Calculated properties

single Os atom adsorbed on Pd(100) | transition-state theory on RPBE with PBEsol's prefactor (remark: the same calculation in r2SCAN+rVV10 missed its lab check on barriers; the adatom is metastable, as it's lower once it enters or rearranges the surface; the program warned about an electronic state; the slab's magnetism may be an artefact; the prefactor is assumed, and may be tenfold off) | exchange frequency per pathway with a surface atom at 25 °C 6.1e+08 s⁻¹ | exchange frequency per pathway with a surface atom at 100 °C 3.3e+09 s⁻¹ | exchange frequency per pathway with a surface atom at 250 °C 2.3e+10 s⁻¹ | exchange frequency per pathway with a surface atom at 400 °C 6.7e+10 s⁻¹
a single Au adatom on Al(100) | transition-state theory on RPBE with r2SCAN+rVV10's prefactor (remark: the same calculation in r2SCAN+rVV10 missed its lab check on barriers; the prefactor is assumed, and may be tenfold off) | exchange frequency per pathway with a surface atom at 25 °C 240000 s⁻¹ | exchange frequency per pathway with a surface atom at 100 °C 6.4e+06 s⁻¹ | exchange frequency per pathway with a surface atom at 250 °C 2.7e+08 s⁻¹ | exchange frequency per pathway with a surface atom at 400 °C 2.2e+09 s⁻¹
a single Au adatom on Cu(110) under 3% of biaxial tension | transition-state theory on RPBE with r2SCAN+rVV10's prefactor (remark: not checked against measurements; the prefactor is assumed, and may be tenfold off) | exchange frequency per pathway with a surface atom at 25 °C 770000 s⁻¹ | exchange frequency per pathway with a surface atom at 100 °C 1.4e+07 s⁻¹ | exchange frequency per pathway with a surface atom at 250 °C 3.8e+08 s⁻¹ | exchange frequency per pathway with a surface atom at 400 °C 2.3e+09 s⁻¹
single Cu atom adsorbed on Pt(100) | transition-state theory on RPBE with r2SCAN+rVV10's prefactor (remark: the same calculation in r2SCAN+rVV10 missed its lab check on barriers; the prefactor is assumed, and may be tenfold off) | exchange frequency per pathway with a surface atom at 25 °C 32 s⁻¹ | exchange frequency per pathway with a surface atom at 100 °C 5400 s⁻¹ | exchange frequency per pathway with a surface atom at 250 °C 1.9e+06 s⁻¹ | exchange frequency per pathway with a surface atom at 400 °C 4.8e+07 s⁻¹